FePtPdNi (P2/m) / MACE-MPA-0 (machine-learned potential) / bulk modulus: 198 GPa